formula & system & functional & remark & FS segregation energy with the solute in its most stable site on either fracture surface, substitutional site in bulk W as zero (negative = bound) [eV] \\
\hline
Zr in bcc W at the Σ = 3 symmetric tilt boundary, GB plane (112), rotation axis [1-10] & one solute per 0.74 nm² of boundary area & r²SCAN & not checked against measurements & -1.55 \\